Simulation summary

- AuNiO2 (space group P63/mmc), on the lattice of AuRhO2: r2SCAN-L total magnetic moment per atom 0.2 μ_B/atom
- CoCu (space group Pm-3m): r²SCAN total magnetic moment per atom 0.9 μ_B/atom
- Co4HfGa3 (space group Im-3m, No. 229): PBEsol total magnetic moment per atom 0.1 μ_B/atom
- Mo3Co2Ni (space group P-6m2, No. 187), keeping the Mo3Ru2Ni lattice: WC (remark: doubtful) total magnetic moment per atom 0.2 μ_B/atom
- Co2FeAl (space group Fm-3m), +1.5% uniaxial strain along [111]: HSE06 total magnetic moment per atom 1.3 μ_B/atom [experiment: unstrained Co2FeAl (Heusler, Fm-3m): saturation moment per atom = 1.3 μB]
- Li2CrOCl5 (space group Cm, No. 8): r²SCAN total magnetic moment per atom 0.1 μ_B/atom
- Gd3MoO6 (space group R-3): PBEsol (remark: doubtful: the cells may be in different spin or electronic states, so their differences needn't come from the stated change) total magnetic moment per atom 2.1 μ_B/atom
- L12 Fe3Ge, biaxially strained by +1.6% in the (001) plane: LAK total magnetic moment per atom 2.0 μ_B/atom [experiment: unstrained Fe3Ge (cubic, Pm-3m): saturation moment per atom = 1.65 μB]
- FrOsF6 (space group R-3m, No. 166), +2% biaxial strain in (10-10), no Poisson relaxation: PBEsol total magnetic moment per atom 0.4 μ_B/atom
- BaFeSO (space group P21/m, No. 11): rev-vdW-DF2 total magnetic moment per atom 0.0 μ_B/atom
- rutile MoO2 (space group P42/mnm, No. 136): vdW-DF (remark: doubtful: the run may have ended in a false, metastable or unconverged electronic or spin state) total magnetic moment per atom 0.0 μ_B/atom
- paramontroseite VO2, biaxially strained by +2% in the (001) plane: HISS total magnetic moment per atom 0.3 μ_B/atom
- ScTiS (space group P4/nmm, No. 129): r²SCAN total magnetic moment per atom 0.2 μ_B/atom
- MnFeSe2 (space group P-4m2, No. 115): vdW-DF-cx total magnetic moment per atom 0.8 μ_B/atom
- V3NbC2N2 (space group Pmm2, No. 25): PBEsol total magnetic moment per atom 0.0 μ_B/atom
- Sc2Ti3Ir (space group R-3m, No. 166): HSE06 total magnetic moment per atom 0.8 μ_B/atom